DFT results

formula; symmetry; case; theory; remark; result
C3H20N4S10; Fmm2; P = 1.5 GPa; r2SCAN+D3(BJ); -; "longest S bond length in the first coordination shell 1.721 Å; relative volume change -9.426 %"
W2MoPt; R-3m; -; HSE06; doubtful: it includes the strain energy of another functional's geometry; enthalpy of formation 0.3 eV per atom
NaAg2TlSe2; P-3m1; -; PBEsol; without LO-TO splitting; highest phonon wavenumber at q = 0 (without LO–TO splitting) 165 cm-1
MoCo4Pt; F-43m; -; PBEsol; -; "elastic stiffness c44 130.4 GPa; max. atomic spin moment ms 0.768 μB; E_MCA (positive: easy axis, negative: easy plane) 0.000 meV atom⁻¹; volumetric magnetocrystalline anisotropy Kmc (positive for easy axis, negative for easy plane) 0.000 MJ/m³; orbital moment of the most magnetic element 0.034 μB; Poisson's ratio from the Hill-averaged bulk and shear moduli 0.289"
Au1 Ba2 Co1 N1; P4/mmm; -0.5% (001) biaxial strain; PBEsol+DMFT; -; "largest local d moment surviving at long times in the paramagnet 1.114 μB; maximum equal-time d-shell moment 1.811 μB; mass enhancement m*/m 2.874"
Ga3 Pd2; P6_3/mmc; -; HSE06; -; calculated energy band gap 0.0 eV
Fe2 Hf1; Fd-3m; tetrahedral spin order; PBEsol; -; calculated energy band gap 0.0 eV
Ge2 Hf2 V1; P4/mbm; -; BEEF-vdW; -; N(E) within ~0.2 eV of EF 0.555 states/eV per atom